DFT results

- surface reaction CH3CH2I_ads → CH2CH2I_ads + H_ads on Ru(0001) with 2.9 × 10¹⁴ cm⁻² of preadsorbed PF3, 1.02 nm² cell: rev-vdW-DF2 length of the breaking C-H bond in the transition state 1.54 Å, ν‡ (magnitude of the imaginary frequency, fixed slab) 1006 1/cm, Q_ads^TS (Bader, net) 0.08 e, zero-point energy contribution to the forward activation barrier -0.17 eV